DFT results

At the r2SCAN+rVV10 level, a F interstitial (F_i) in α-tin monoxide in P4/nmm shows a Bader charge of the F atom (defect charge +1) of -0.81 e and a Bader charge of the F atom (defect charge -1) of -0.86 e.
According to r2SCAN+rVV10, a F interstitial (F_i) in gallium antimonide has a Bader charge of the F atom (defect charge +1) of -0.79 e and a Bader charge of the F atom (defect charge -1) of -0.85 e.
According to HSE06, interstitial fluorine in a monoclinic HfO2(010) stack between TiN(001) electrodes (depth in electrode 2.3 Å (from interface 1), sheet density 9.4×10¹³ cm⁻²) (remark: one site in one model; the defect moves or rebonds away from this site) has a Bader charge of the F atom of -0.88 e.
According to r2SCAN, a F interstitial (F_i) in A-lanthana has a Bader charge of the F atom (defect charge -1) of -0.82 e.
According to r2SCAN+rVV10, a F dopant on a S site (FS) in 1T-hafnium disulfide has a Bader charge of the F atom (defect charge +1) of -0.82 e.
At the r2SCAN+rVV10 level, a F dopant on a S site (FS) in rhombohedral molybdenum disulphide (at the 3a Wyckoff position with 3 Mo nearest neighbours, average distance 2.40 Å) shows a Bader charge of the F atom (defect charge +1) of -0.70 e and a Bader charge of the F atom (defect charge 0) of -0.72 e.